Calculated properties

formula & space group & case & method & remark & result \\
\hline
first-order saddle point on the gas-phase reaction path from Al(CH3)3 + Si(NH2)4 to Al(NHSi(NH2)3)(CH3)2 + CH4 & - & singlet path; second reactant: a molecular model of an amino group; surface modeled: silicon nitride & ωB97X-D3(BJ) & - & imag. freq. (abs. value) 1520 cm-1; Al–H bond length (additional bond between the reactants) 1.77 angstrom; Mayer bond index of the additional Al–H bond joining the two reactants 0.20; sum of Hirshfeld charges on the atoms of the first reactant -0.03 e \\
C2H4 on a-Al2O3 with 7.2 F per nm² & - & coverage 0.90 × 10¹⁴ cm⁻², molecular state & HSE06-D3//r²SCAN+rVV10 & not checked against measurements; one small patch, and a learned potential made the glass; the surface is metastable, as it has a lower form & electronic adsorption energy ΔE_ads, exothermic negative -0.76 eV \\
one excess In atom in amorphous Si-rich silicon nitride (SiN) hydrogenated to 13 at.% H & - & net charge +1, Fermi energy at midgap, cell average over ground-state sites & PBEsol on r²SCAN geometries & not checked against measurements; the glass is a bond-switching model & heat of solution relative to bulk In 1.14 eV; solution energy referenced to the isolated In atom -1.59 eV \\
F-substituted ZnO (P63mc, O-site dopant fraction 6.25%, dopant concentration 2.6×10²¹ cm⁻³) & - & neutral dopants on a regular lattice, r2SCAN cell of the dopant-free crystal, SOC off & DFT-r2SCAN & the same calculation in HSE06 missed its lab check & Drude effective mass in the c direction of the dopant-free host with the same number of electrons in rigid bands 0.570 m_e; in-plane (⊥ c) electron optical mass for the rigid-band host at equal carrier concentration 0.592 m_e \\
interstitial O in amorphous In-Ga-Zn oxide (In:Ga:Zn = 1:4:1) & - & at a site where it rests at charge 0 as a peroxide ion, with O bonded to Ga at 1.92 Å, Ga at 1.95 Å, and O bonded to Zn at 2.07 Å, In at 2.25 Å & HSE06 (relaxed in HSE06) & a learned potential made the glass; not checked against measurements, and a related check on crystals missed; one site in one model & effective Hubbard correlation energy U of the defect -0.32 eV \\
Al2O3 on (001) silicon & - & model's 4 O atoms bonded to two Al and one Si in the amorphous Al2O3 in a stack & PBEsol on HSE06 geometries & atoms' shifts narrowly missed their lab check; one small model of the interface & mean initial-state O 1s BE shift vs. the mean line inside the a-Al2O3 0.76 eV; lowest initial-state shift ΔE_B of the O 1s level relative to its mean in the interior of the amorphous Al2O3 0.36 eV; highest initial-state O 1s CLS from the average line in the interior of the amorphous Al2O3 1.23 eV \\
clean Cu(111) & - & reaction triazole → C2H2N3* + H* (by C-H scission; triazole = 1,2,4-triazole), 0.88 nm² surface unit cell & r²SCAN+rVV10 & this method missed its lab check on barriers & activation barrier relative to the adsorbed state 1.10 eV; E_TS relative to the separated reactants 0.15 eV \\
Mo5Si3 (pentamolybdenum trisilicide) & I4/mcm & V(Mo) defect & RPBE + transition-state theory with r²SCAN vibrations & the same calculation in r2SCAN missed its lab check on diffusion in compounds & log10 of the defect diffusion coefficient along the c axis in cm²/s at 300 °C -18.1 \\
a-InGaZnO4 & - & O atom (bonded to 1 In and 2 Ga; 3.67 Å from the defect) at an O vacancy (charge +2; the missing O was bonded to 1 In, 2 Ga and 1 Zn; nearest metals Ga at 2.3 Å, In at 2.4 Å, Ga at 2.5 Å, Ga at 2.8 Å and Zn at 2.9 Å) & DFT-r2SCAN & not checked against measurements; a learned potential made the glass; without the cell's charged background, about 0.2 eV higher per unit of positive charge; with the core hole its sign may differ & initial-state O 1s binding energy relative to the average for oxygen in the defect-free film 0.53 eV; initial-state chemical shift of the O 1s XPS binding energy from the same atom's defect-free value 0.02 eV \\
Br-loss channel forming HfBr2⁻ in DEA to gaseous HfBr3 & - & - & CCSD(T)//ωB97X-D3(BJ) & not checked against measurements & 0 K thermochemical threshold energy 2.97 eV \\
polar orthorhombic (Pca2_1) Hf0.5Zr0.5O2, Y on 6.25% of cation sites, Sc on 6.25% of cation sites, compensating O vacancies on 3.12% of O sites & - & fully relaxed, single Hf14Zr14Y2Sc2O62 SQS & DFT-PBEsol & not checked against measurements; the polar phase is strongly distorted & unit-cell parameter a 5.195 angstrom; cell length b 5.071 angstrom; c-axis lattice constant 5.091 angstrom \\
non-crystalline SiO2 with 4.1 surface OH groups per square nanometer & - & reaction O-H* + Mo(NMe2)4 → O-Mo(NMe2)3* + HNMe2 (Mo(NMe2)4 = tetrakis(dimethylamido)molybdenum) at a full inhibitor layer of (dimethylamino)trimethylsilane (bound by SiMe3(NMe2) + H* → SiC3H9* + C2H7N; 2.8 per nm²), 1.45 nm² surface unit cell & HSE06-D3(BJ)//r²SCAN+rVV10 & not checked against measurements; one patch of a glass that a learned potential made; the slab has a lower form & energy change of reaction from isolated reactants to adsorbed products 1.37 eV; overall reaction energy, separated reactants to separated products 0.76 eV \\
the aqueous cleavage of the Sb-O bond of Sb(OH)2-OSb(OH)2 (a cluster model of the native oxide of a III-V compound of Sb) by HF & - & 3 further explicit waters, etchant at 1 mol/L, associative path & r²SCAN-D4/SMD//B3LYP-D4 & this method missed its lab check; the change with temperature is unreliable & log10(k_Eyring/s⁻¹) per bond at 80 °C with 1 mol/L etchant 8.2 \\
(100)-oriented 180° domain boundary in polar orthorhombic Hf0.5Zr0.5O2, space group Pca2_1 & - & with the tetragonal pattern reversed and the polar layers in register, cations ordered in planes that alternate along b & DFT-r2SCAN & not checked against measurements & domain wall energy 258.2 mJ/m²; wall-migration energy barrier for a single step of the entire wall, with O moving across the cation plane 54.5 mJ/m²; polarization change across the domain wall, with oxygen crossing the cation plane 136.9 μC/cm² \\
Y-doped wurtzite GaN with Y on 8.33% of cation sites & - & (0001) film, ε_xx = ε_yy = -3%, single SQS cell (Ga44Y4N48), single ferroelectric domain & DFT-r2SCAN & not checked against measurements & piezoelectric stress coefficient e33 0.54 C m⁻²; piezoelectric stress coefficient e31 -0.71 C m⁻²; piezoelectric stress coefficient e15 -0.50 C m⁻²; e31,eff of a substrate-clamped thin film -0.88 C m⁻² \\
Mo(110) whose terrace holds 0.9 F atoms per nm² & - & etch step *MoO2 + *F → MoO2F(g) (the Mo is an adatom, and takes F from the terrace), surface unit cell of 1.12 nm² & rev-vdW-DF2//r²SCAN+rVV10 & not checked against measurements & activation energy E_a 0.51 eV; E_a,rev (from the adsorbed products) 0.16 eV \\
aqueous [In(CH2N5)(CH3N5)(OH)(H2O)3]⁺ ion & - & octahedral, singlet, ligand bound by 2 ring N, protonated at ring N; ligand, in any protonation state: 5-aminotetrazolate & B3LYP-D4/C-PCM with no outer waters & - & shortest bond length from In to the ligand's ring N 2.200 Å; longest bond length from In to the ligand's ring N 2.250 Å; length of the In–O(H) bond 2.064 angstrom; shortest In–O(water) distance 2.273 angstrom; d_max(In–OH2) 2.298 angstrom \\
the gas-phase reaction TiCl4 + SiH4 → TiHCl3 + SiH3Cl & - & - & ωB97M(2)//PBE0-D3(BJ) & not checked against measurements & ΔH_298K for the reaction 95.8 kJ mol⁻¹ \\
hydrolytic Si–O cleavage facilitated by aqueous H2PO4⁻ in a Si(OSiH3)F2-OSiH3 cluster representing SiO2 & - & 3 additional explicit water molecules, 1 M etchant, associative mechanism & ωB97M-V/SMD//B3LYP-D4 & this method missed its lab check & gas-phase electronic contribution to the activation free energy at 25 °C -94.5 kJ mol⁻¹; continuum solvation component of the Gibbs free energy barrier at 25 °C 69.6 kJ mol⁻¹; ΔZPVE term in ΔG‡ (25 °C) 7.3 kJ mol⁻¹; thermal contribution to the activation enthalpy (excluding zero-point energy) at 25 °C -0.7 kJ mol⁻¹; contribution of the entropy of activation to ΔG‡ at 25 °C (−TΔS‡) 59.2 kJ mol⁻¹ \\
RhAl (rhodium aluminide) & Pm-3m & substrate-free layer, 1.05 nm thick, parallel to the (110) plane, 5 atomic layers thick, top surface covered by an ordered oxygen overlayer at 8 atoms nm⁻², T = 300 K, current ∥ [001] & DFT-r2SCAN & not checked against measurements & ballistic conductance per unit width for a Fermi level shift of -0.2 eV 8.70 G₀/nm; ballistic conductance per unit width for a Fermi level shift of -0.1 eV 9.02 G₀/nm; ballistic conductance per unit width for a Fermi level shift of +0.1 eV 8.18 G₀/nm; ballistic conductance per unit width for a Fermi level shift of +0.2 eV 8.33 G₀/nm \\
TiSi2 (titanium disilicide) & Fddd & substrate-free layer, 1.7 nm thick, parallel to the (001) plane, cell axes a, b, c in order of increasing length, atomic layers: 8, adsorbate: ordered atomic H on the top side, areal density: 5.1 atoms/nm² & RPBE on rescaled r²SCAN geometries & not checked against measurements & E_ads per H atom (vs. ½ H2, negative = exothermic, ZPE excluded) -0.03 eV \\
RuAl (ruthenium aluminide) & Pm-3m & Pt(Ru) defect & optB86b-vdW on r²SCAN geometries & not checked against measurements & Pt impurity formation energy, referenced to bulk Pt and bulk Ru -1.38 eV \\
reaction Ti(CH3CH(CH3)O)(NH3)* → Ti(CH3CH(CH3)O)* + NH3* on N/Ti-terminated TiN(100) & - & - & harmonic transition-state theory on r²SCAN+rVV10//rev-vdW-DF2 & the same calculation in rev-vdW-DF2 missed its lab check on barriers & log10 of the forward rate constant in s⁻¹ at 200 °C 7.0; log10 of the forward rate constant in s⁻¹ at 300 °C 8.0; log10 of the forward rate constant in s⁻¹ at 400 °C 8.7; log10 of the reverse reaction rate per site in s⁻¹ at unit coverages and 300 °C 10.2 \\
zincite (zinc(II) oxide) & - & N(O)–V(O) complex, charge 0, spin 1/2, about Cs symmetry, nucleus: O with 4 Zn at 1.95 to 1.99 Å, 1.95 Å from the atom with the most spin, mean of 2 alike & DFT-HSE06 & this charge is never the stable one & smallest-magnitude principal value of the ¹⁷O hyperfine tensor -20.0 MHz; intermediate-magnitude principal value of the ¹⁷O hyperfine tensor -20.1 MHz; largest-magnitude principal value of the ¹⁷O hyperfine tensor -32.9 MHz; core-polarisation term of the isotropic ¹⁷O HFCC 3.11 MHz \\
substitutional H on an O site in amorphous indium gallium oxide (In/Ga = 1/2) & - & charge state +1, H–Ga bond 1.62 Å, H–In bonds 2.11 and 2.44 Å, shortest H–O distance 2.58 Å & DFT-r2SCAN & a learned potential made the glass; this method's wavenumbers just missed their lab check & highest harmonic vibrational frequency of H 1714 cm-1; q_Bader(H) -0.47 e \\
gas-phase reaction Pd(acac)2 → Pd(acac) + acac & - & acac: acetylacetonato & a collision-limit estimate on CCSD(T)//PBE0-D3(BJ) & not checked against measurements & upper limit of log10 k∞ (k∞ in s⁻¹) at 200 °C -16.7; upper limit of log10 k∞ (k∞ in s⁻¹) at 300 °C -9.9; upper limit of log10 k∞ (k∞ in s⁻¹) at 400 °C -5.1 \\
gas-phase reaction Y(iPr-fmd)3 + NH3 → Y(NH2)(iPr-fmd)2 + HiPr-fmd & - & iPr-fmd: N,N'-diisopropylformamidinato & transition-state theory on ωB97M-V//PBE0-D3(BJ) & not checked against measurements; the saddle lies below the separated products; the barrier from the reactants' complex may be much higher & log10 of the pseudo-first-order rate constant in s⁻¹ at 100 Pa of co-reactant and 200 °C -2.4; log10 of the pseudo-first-order rate constant in s⁻¹ at 100 Pa of co-reactant and 300 °C 0.1; log10 of the pseudo-first-order rate constant in s⁻¹ at 100 Pa of co-reactant and 400 °C 1.9 \\
amorphous ternary oxide containing indium and gallium in a mole ratio of 1 to 1 & - & In atom (bonded to 5 O; 2.87 Å from the defect) at interstitial H (charge -1; as H on metal; nearest metals Ga at 1.6 Å, Ga at 2.5 Å, Ga at 2.5 Å, In at 2.9 Å and Ga at 3.2 Å) & LAK on r²SCAN geometries & such values missed their lab check, which had only other elements; a learned potential made the glass; usually not the lowest form at this charge & indium-115 quadrupolar coupling C_Q -150 MHz \\
gas-phase dissociation AsMe3 → AsMe2 + CH3 & - & - & B2GP-PLYP-D3(BJ)//ωB97X-D3(BJ) & not checked against measurements & 0 K bond dissociation energy 2.67 eV \\
the aqueous equilibrium [Cu(H2O)4]⁺ + CH3O3S⁻ ⇌ [Cu(CH3O3S)(H2O)3] + H2O & - & ligand, in any protonation state: methanesulfonate & ωB97M-V/SMD//B3LYP-D4 with 12 explicit outer waters & this method missed its lab check; the method's mean absolute error on like measurements is 1.8 log units & binding constant expressed as log10 K at 25 °C 0.0; standard Gibbs free energy of reaction at 25 °C -0.1 kJ mol⁻¹ \\
clean Si-Co-Si trilayer-terminated CoSi2(111) & - & surface Co atom (bonded to 7 Si, and to Cl of the adsorbate; 0.5 Å below the adsorbate-free surface's top heavy atom) beside reacted Si2Cl6 (split into Cl5Si2 (on Co) and Cl (on Co and Si)), surface coverage 0.91 nm⁻² & r²SCAN ΔSCF on r²SCAN+rVV10 geometries & its lab check passed, but had no case like this; other products may be lower & Co 2p3/2 chemical shift referenced to the substrate's own Co 2p3/2 line -0.29 eV; initial-state contribution to the substrate-referenced cobalt 2p3/2 binding-energy shift -0.10 eV; final-state term of ΔE_B(Co 2p3/2) relative to the substrate peak -0.19 eV \\
zinc blende indium(III) phosphide & - & O(P) defect, net spin moment: 0 μB for charge +1, 1 μB for charge 0 & HISS & such barriers missed their lab check, and real ones can be far lower & classical electron-capture energy barrier from the crossing of the configuration-coordinate curves, initial charge +1 0.07 eV; activation barrier for capture of an electron at charge +1, Marcus model 0.07 eV \\